Formula & Symmetry & Theory & Visible light transmission (VLT) through a 10 nm film [%] \\
\hline
BaBr3 & P21/m & r²SCAN+rVV10 & 82 \\